HSE06 on r2SCAN geometries run on amorphous In-Zn oxide (In:Zn = 1:1), In atom (bonded to 6 O; 3.96 Å from the defect) at an O vacancy (charge 0; the missing O was bonded to 2 In and 1 Zn; nearest metals In at 1.7 Å, Zn at 2.0 Å, In at 2.2 Å, In at 3.1 Å and Zn at 3.8 Å) (remark: such values missed their lab check, which had only other elements; a learned potential made the glass) finished: ¹¹⁵In C_Q = 42 MHz
RPBE at r2SCAN's lattice run on alpha-quartz SiO2 in P3221, C on Si's site next to Hf on Si's site, charge 0, C1 symmetry (remark: the structure may be metastable in r2SCAN) finished: ⟨d(C–O)⟩ over 3 O neighbors of the defect C = 1.394 Å
LAK on r2SCAN geometries run on amorphous form of InGaZnO4, O atom (bonded to 1 Ga and 2 Zn; 1.70 Å from the defect) at interstitial H (charge +1; as a hydroxyl; nearest metals Ga at 2.4 Å, Zn at 2.6 Å, Ga at 2.6 Å, Ga at 3.1 Å and Zn at 3.1 Å) (remark: such values missed their lab check; a learned potential made the glass; the sign means little, as η is near 1) finished: ¹⁷O QCC (C_Q) = 3.19 MHz
DD-RSH-CAM run on ordered Ga0.125Al0.875N in Cm, #8, magnesium replacing aluminum (MgAl), alloy with ordered site occupancy, 2a crystallographic site with 4 adjacent nitrogen atoms, 1.90 Å away on average (remark: a further charge may be stable; this method missed its lab check) finished: upper limit of the stable charge-state range = 0.00 e, minimum stable charge q_min = -1 e
PBEsol on r2SCAN+rVV10 geometries run on unsupported 6-cation-layer HfO2 (001) slab cleaved from the tetragonal P42/nmc phase, top and bottom surfaces each with 1 H2O added per 25 Å², Miller indices of the 3.6 × 3.6 × 5.2 Å cell (remark: not checked against measurements; the film left that phase as it relaxed, and what it became depends on the search; sensitive to the arrangement of H) finished: unsigned vacuum potential jump ΔV_vac between opposite faces = 0.00 eV
RPBE//rev-vdW-DF2 run on CHNH(a) → CH(a) + NH(a) on the nickel (111) surface finished: E_a from the adsorbed reactant = 0.93 eV
RPBE//r2SCAN+rVV10 run on β-ZrF4(100) surface, reaction Zr* + 4 F* + THF(g) → Zr vacancy + ZrF4(THF)(g) at a top Zr atom (originally bonded to 6 F), 1.54 nm² surface cell (remark: not checked against measurements) finished: ΔE_overall per atom removed = 0.17 eV
r2SCAN-D4//ωB97X-D3(BJ) run on gaseous HfCp2Me, name: bis(cyclopentadienyl)(methyl)hafnium (remark: not checked against measurements) finished: vertical IP = 5.74 eV, adiabatic ionisation potential (AIP) = 5.69 eV
HSE06 hybrid DFT run on 3C-SiC in F-43m, N on C's site next to interstitial H, in its lowest form at each charge (remark: the pair may not be bound; not checked against measurements) finished: change in defect formation energy at -1.5% volumetric strain under hydrostatic deformation, charge state +2, Fermi level at the VBM = -12 meV, change in defect formation energy at +1.5% volumetric strain under hydrostatic deformation, charge state +2, Fermi level at the VBM = 10 meV, formation energy shift for q = +2 at E_F = E_V under -2% in-plane biaxial strain on (001), energetically preferred orientation = 113 meV, formation energy shift for q = +2 at E_F = E_V under +2% in-plane biaxial strain on (001), energetically preferred orientation = 255 meV, strain-induced shift in formation energy for the lowest-energy defect orientation, uniaxial stress along [110], -1% strain, q = +2, E_F = E_VBM = 109 meV, strain-induced shift in formation energy for the lowest-energy defect orientation, uniaxial stress along [110], +1% strain, q = +2, E_F = E_VBM = 50 meV
PBEsol on HSE06 geometries run on rutile SnO2 in P42/mnm, interstitial O, charge +1, spin 1/2, about C1 symmetry, nucleus: Sn with 6 O at 2.06 to 2.07 Å, 4.27 Å from the atom with the most spin finished: net spin within the atom's Voronoi cell = 0.000 electrons
RPBE on rescaled rev-vdW-DF2 geometries run on Mo substituting for one Cu atom at a depth of 1.8 Å in Cu(100) (remark: the same calculation in rev-vdW-DF2 missed its lab check on pure metals) finished: Mo-for-Cu substitution energy vs. solid molybdenum and copper = 1.71 eV, seg. energy (ref. like site at depth 5.4 Å, negative favors this site) = 0.01 eV
RPBE run on the W adatom on bcc W(321), in a larger cell of 144 sites, ideal cut (remark: the same calculation in r2SCAN missed its lab check) finished: hopping barrier along [-111] = 0.94 eV
HSE06+rVV10 on r2SCAN+rVV10 geometries run on one indium atom on an unsupported 1H-WSe2 monolayer with two neighbouring selenium vacancies on the upper side, adsorbed from above, 79-atom sheet supercell finished: top filled electronic level, measured from the vacuum level on the side where the atom sits = -4.97 eV, LUMO level, with the atom-side vacuum level as zero = -4.04 eV
HSE06 (partly with r2SCAN force constants) + T-matrix run on wurtzite aluminum nitride in P6_3mc, #186, cerium replacing aluminum (CeAl), in the q = +1 charge state (remark: not checked against measurements; the defect's scattering is probably a little low; a weak resonance can come from the cell's size) finished: phonon-scattering resonance frequency f_res = 2.8 THz
LAK on r2SCAN geometries run on amorphous Ga-Zn oxide (Ga:Zn = 1:2), Ga atom (neighbours O at 1.81, 1.83, 1.86 and 1.87 Å; nearest metal Zn at 2.82 Å; 4.49 Å from the defect) at an O vacancy (charge +1; the missing O was bonded to 4 Zn; nearest metals Zn at 1.8 Å, Zn at 2.2 Å, Zn at 2.2 Å, Zn at 2.5 Å and Zn at 3.3 Å) (remark: a learned potential made the glass; it may ionize in a larger cell; this form is never the stable one in HSE06) finished: s-orbital spin population in the atom's PAW sphere = 0.004 electrons, l = 1 projected spin population in the atom's PAW augmentation sphere = 0.002 electrons, l = 2 spin population in the atom's PAW augmentation sphere = 0.000 electrons
harmonic transition-state theory on RPBE//rev-vdW-DF2 run on the reaction Ru(EtCp)(dmpd)* → Ru(cyclo[C(CHCH3)CHCHCHCH])(dmpd)* + H* on Ru(0001) precovered with 0.6 dmpd per nm², 1.59 nm² cell, dmpd: 2,4-dimethylpentadienyl (remark: any barrier to entering the layer is left out; may be too fast, as any rise to the separated fragments isn't counted) finished: log10(s_r) at 300 °C, with s_r the reactive sticking coefficient without blocking by the layer = -17.3